Calculated properties

Calculations on the aluminum gallium selenide AlGaSe3 [R32] with MACE-MPA-0 (machine-learned potential) yield a bulk modulus B of 67 GPa. With DFT (PBE), we obtain for Li3NbS4 [P-43m] a bulk modulus B of 13 GPa. Calculations on the palladium nickel silicide PdNi3Si4 [Pm] with PET-OMat-S (machine-learned potential) yield a bulk modulus B of 158 GPa. Calculations on the aluminum rhodium nitride Al3RhN [Pm-3m] with PET-OMat-S (machine-learned potential) yield a bulk modulus B of 177 GPa. Calculations on Li2GaPTe [P4/mmm] with DFT (PBEsol) yield a bulk modulus B of 42 GPa. Calculations on α-CsPbI3 [Pm-3m] with DFT (PBE) yield a bulk modulus B of 15 GPa. When CsPbI3 (orthorhombic Pnma) is measured, the bulk modulus is 27.7 GPa (298 K, synchrotron XRD). Calculations on the indium gallium sulfide InGaS2 [R3m] with PBE+D3(BJ) yield a bulk modulus B of 32 GPa. Calculations on HgCd3S3Se [P3m1] with DFT (PBE) yield a bulk modulus B of 50 GPa. Calculations on Ni2LiAg3H4 [Amm2] with PET-OMat-S (machine-learned potential) yield a bulk modulus B of 86 GPa. Calculations on the cobalt germanide CoGe [Pm-3m] with DFT (PBEsol) yield a bulk modulus B of 174 GPa. With EAM (force field), we obtain for intermetallic Fe2Pd3Ag3 [P4mm] a bulk modulus B of 143 GPa. With PET-MAD-S 1.6 (machine-learned potential), we obtain for intermetallic TiV [Pmmn] a bulk modulus B of 115 GPa.